hybrid DFT (HSE06) predicts that Ba4Bi2O [I4/mmm] has a theoretical band gap of 1.07 eV.

DFT-PBEsol gives tetragonal CaZnSi$_3$ [I4mm] a theoretical band gap of 0.00 eV.

r2SCAN+rVV10 predicts that rhombohedral YNiGa$_2$ [R$\bar{3}$m] has a theoretical band gap of 0.00 eV.

DFT-PBEsol gives monoclinic YSeO$_3$F [P2$_1$/m] ([100] axis strained uniaxially by +1.5%) a theoretical band gap of 3.84 eV.

DD-r2SCANH+SOC predicts that cubic K$_2$YO$_6$Br [Fm$\bar{3}$m] (fixed K$_2$YO$_6$I cell) has a theoretical band gap of 3.30 eV.

optB88-vdW gives orthorhombic Sn$_5$Ge$_2$Si$_3$ [Imm2] a theoretical band gap of 0.00 eV.

DFT (LDA) gives orthorhombic Al$_2$PSb [Pmc2$_1$] (-1% biaxial strain parallel to (001)) a theoretical band gap of 0.80 eV.

GW (G0W0@r2SCAN) gives Al7GaP3As4Sb [Pm] a theoretical band gap of 1.54 eV.